{"formula": "intermetallic Nb2VAu2", "sg": "I4/mmm", "case": "neutral vanadium-on-Au antisite defect, 25-atom cell, from the pure elements", "xc": "DFT (r2SCAN)", "formation energy [eV]": 1.17}
{"formula": "Li3AlGa2O6 (lithium aluminum gallium oxide)", "sg": "Cm", "xc": "DFT-LDA", "calculated smallest direct gap [eV]": 1.108}
{"formula": "NaHf3O6 (sodium hafnium oxide)", "sg": "Cm", "xc": "SevenNet-0 (machine-learned potential)", "volume [Å³ per atom]": 12.9}
{"formula": "scotlandite (PbSO3)", "xc": "HSE06@PBE", "calculated smallest direct gap [eV]": 4.364}
{"formula": "intermetallic HfIrCoIn", "sg": "F-43m", "xc": "DFT (PBEsol)", "elastic constant C12 [GPa]": 164.1, "elastic constant C44 [GPa]": 102.0, "largest spin moment on one atom [μB]": 0.970, "Poisson's ratio (Hill average)": 0.333, "longitudinal speed of sound in a polycrystal [km/s]": 4.515, "transverse speed of sound in a polycrystal [km/s]": 2.260}
{"formula": "TaRuO4 (tantalum ruthenium oxide)", "sg": "I41md", "case": "(1 1 0) facet, 4.8 Å film", "xc": "hybrid DFT (HSE06)", "net magnetic moment [μB per atom]": 0.17}
{"formula": "intermetallic MoFe4", "sg": "I4/m", "case": "neutral Fe vacancy (V(Fe)), 25-atom cell", "xc": "DFT (PBEsol)", "mean outward shift of the defect site's first shell of neighbours [Å]": -0.021, "largest shift of a host atom [Å]": 0.069}
{"formula": "ZnCr2SnO6", "sg": "R3", "case": "neutral Cr vacancy (site 2 of 2), 40-atom cell, from the pure elements", "xc": "hybrid DFT (HSE06)", "formation energy [eV]": 8.04}
{"formula": "ordered Sn1.5Ge3.5C", "sg": "Cm", "case": "Sb on the Sn site (Sb(Sn)) (site 1 of 3), 1 in 9", "xc": "SCAN+rVV10", "density of states within about 0.4 eV of the Fermi level [states/eV per atom]": 0.172}
{"formula": "intermetallic Hf5Bi4(0 0 1) slab", "sg": "I4/m", "case": "3.8 Å film", "xc": "r2SCAN+D3(BJ)", "density of states within about 0.2 eV of the Fermi level [states/eV per atom]": 1.137}
{"formula": "intermetallic FePd2Zn(1 1 0) slab", "sg": "P4/mmm", "case": "5.9 Å film", "xc": "hybrid DFT (HSE06)", "net magnetic moment [μB per atom]": 0.92}
{"formula": "Ba2SrB2O6", "sg": "C2/m", "xc": "SevenNet-l3i5+D3(BJ) (machine-learned potential)", "shear modulus (Hill average) [GPa]": 33.89, "Young's modulus (Hill average) [GPa]": 88.77, "Poisson's ratio (Hill average)": 0.310, "longitudinal speed of sound in a polycrystal [km/s]": 5.020, "transverse speed of sound in a polycrystal [km/s]": 2.636, "elastic Debye temperature [K]": 357.1}
{"formula": "intermetallic Rh2CoAl4", "sg": "P4/mmm", "case": "Ir on the Rh site (Ir(Rh)) (site 1 of 2), 1 in 8", "xc": "TASK", "density of states within about 0.4 eV of the Fermi level [states/eV per atom]": 0.396}
{"formula": "Y3Ge2 (yttrium germanide)", "sg": "P4/mbm", "case": "(1 0 1) facet, 3.7 Å film", "xc": "DFT (PBEsol)", "calculated band gap [eV]": 0.00}
{"formula": "Mn7As2P2", "sg": "Amm2", "xc": "DFT (r2SCAN)", "volume [Å³ per atom]": 13.6}
{"formula": "PdAu2Zn2", "sg": "R-3m", "case": "neutral Au-on-Zn antisite, 35-atom cell, from the pure elements", "xc": "OFR2", "remark": "doubtful: it includes the strain energy of another functional's geometry", "formation energy [eV]": 0.63}